alpha-quartz GeO2, yttrium at the germanium position, charge 0, spin 1/2, about C1 symmetry, nucleus: Ge with 4 O at 1.73 to 1.74 Å, 4.43 Å from the atom with the most spin
functional: PBEsol on HSE06 geometries
remark: a lower, rearranged state exists
nuclear quadrupole coupling constant C_Q of ⁷³Ge: 6.89 MHz
site spin magnetisation (Voronoi-cell integration): 0.000 electrons

diamond (C), complex formed by a substitutional germanium dopant and the vacancy, charge -1, spin 1/2, about C2h symmetry, nucleus: Ge with 6 C at 2.00 to 2.02 Å, part of the defect, 2.02 Å from the atom with the most spin
functional: r²SCAN on HSE06 geometries
nuclear quadrupole coupling constant C_Q of ⁷³Ge: 21.2 MHz
site spin magnetisation (Voronoi-cell integration): -0.006 electrons

sapphire (Al2O3), complex formed by gallium at the aluminum position and germanium at the aluminum position, charge 0, spin 1/2, about C3 symmetry, nucleus: Ge with 6 O at 1.97 to 2.12 Å, part of the defect and with the most spin
functional: r²SCAN on HSE06 geometries
remark: this charge is never the stable one
nuclear quadrupole coupling constant C_Q of ⁷³Ge: -11.5 MHz
site spin magnetisation (Voronoi-cell integration): 0.390 electrons

bixbyite O3Y2, germanium at the yttrium position, charge 0, spin 1/2, on the Y site with 6 O at a mean 2.28 Å, about C3 symmetry, nucleus: Ge with 3 O at 1.89 Å, part of the defect and with the most spin
functional: DD-PBE0 on HSE06 geometries
remark: this charge is never the stable one
nuclear quadrupole coupling constant C_Q of ⁷³Ge: 5.64 MHz
site spin magnetisation (Voronoi-cell integration): 0.476 electrons

monoclinic ZrO2 in P21/c, Ge on Zr's site next to Si on Zr's site, charge -1, spin 1/2, about C1 symmetry, nucleus: Ge with 3 O at 1.82 to 1.87 Å, part of the defect and with the most spin
functional: DD-PBE0 on HSE06 geometries
remark: this charge is never the stable one
nuclear quadrupole coupling constant C_Q of ⁷³Ge: 33.1 MHz
site spin magnetisation (Voronoi-cell integration): 0.474 electrons

4H-CSi, complex formed by germanium at the silicon position and vanadium at the silicon position, 4H polytype, charge 0, spin 1/2, on the hexagonal site of Si and the quasi-cubic site of Si, about Cs symmetry, nucleus: Ge with 4 C at 1.95 to 1.97 Å, part of the defect, 3.14 Å from the atom with the most spin
functional: DD-PBE0 on HSE06 geometries
nuclear quadrupole coupling constant C_Q of ⁷³Ge: -7.62 MHz
site spin magnetisation (Voronoi-cell integration): -0.001 electrons

β-Ga2O3, complex formed by beryllium at the gallium position and germanium at the gallium position, charge +1, spin 1/2, on the Ga site with 4 O at a mean 1.84 Å and the Ga site with 4 O at a mean 1.84 Å, about C1 symmetry, nucleus: Ge with 4 O at 1.76 to 1.78 Å, part of the defect, 3.35 Å from the atom with the most spin
functional: r²SCAN on HSE06 geometries
nuclear quadrupole coupling constant C_Q of ⁷³Ge: -26.6 MHz
site spin magnetisation (Voronoi-cell integration): 0.000 electrons